Within optB88-vdW//r²SCAN+rVV10, the reaction HfCp2Me2 → Hf(C5H5)2Me* + Me* (HfCp2Me2 = bis(cyclopentadienyl)dimethylhafnium) at a full inhibitor layer of acetic acid (bound by AcOH → C2H3O2* + ½ H2; 6.7 per nm²), less one molecule per cell, on clean Cu(111) surface (1.48 nm² of surface per supercell) (remark: not checked against measurements; an unconfirmed saddle; the inhibitors move aside, over an unknown barrier) is found to have a transition-state energy (relative to the separated reactants) of 0.88 eV, an activation barrier (from the adsorbed state) of 1.62 eV and a shift of the transition-state energy by the inhibitor (inhibited less uninhibited surface, each at its best site) of 0.97 eV.
The reaction [C4H7O]* + Ru(tmm)(CO)3 → [C4H7O]Ru(tmm)(CO)2* + CO (Ru(tmm)(CO)3 = tricarbonyl(trimethylenemethane)ruthenium) at a full inhibitor layer of butanal (bound by butanal → C4H7O* + ½ H2; 6.1 per nm²), less one molecule per cell, on bare Co(0001) (1.47 nm² cell) was studied in r²SCAN+rVV10 (remark: not checked against measurements; a structure isn't fully relaxed; from a constrained structure, not a true saddle; the reference layer relaxed to a lower form), where its transition-state energy (relative to the separated reactants) equals 4.13 eV and its activation barrier (from the adsorbed state) equals 4.50 eV.
The reaction MoO2Cl2 → MoOCl2(H)* + O* (in which the surface's Si-Ge bond parts, with what it took from the surface in brackets, with further changes of bonds) on Si0.5Ge0.5(100) terminated with OH on the Si atom and H on the Ge atom of every dimer, on alternate sides of the row (1.22 nm² of surface per supercell) was studied in HSE06-D3(BJ)//r²SCAN+rVV10 (remark: r2SCAN+rVV10 missed its lab check on barriers; one random arrangement of the alloy), where its transition-state energy (relative to the separated reactants) equals 0.01 eV.
Tetrakis(dimethylamido)zirconium adsorbed on a full inhibitor layer of butanethiol (bound by BuSH → C4H9S* + ½ H2; 6.1 per nm²) on clean W(110) surface (supercell area 1.48 nm², p_gas = 10 Pa) was studied in transition-state theory on r²SCAN+rVV10 (remark: not checked against measurements; with estimated vibrations), where its log10 of the equilibrium fractional coverage by the intact molecule, ignoring reactions (250 °C) equals -11.3.